TeS2 (space group P63/mmc)
functional: rev-vdW-DF2
theoretical E_g^dir: 0.831 eV

NbLiN₂ (space group R3̄m, #166)
functional: HSE06
formation enthalpy: -0.80 eV per atom

LiBa₂O₂F (space group R3̄m, #166)
functional: r²SCAN+rVV10
direction-averaged hole mass m_h (harmonic mean): 2.230 m_e

Ga₂ZnBaGe (space group C2, #5)
functional: PET-OMat-S (machine-learned potential)
aggregate shear-wave velocity V_S: 1.963 km s⁻¹
elastic-constant Debye temperature T_D: 228.8 K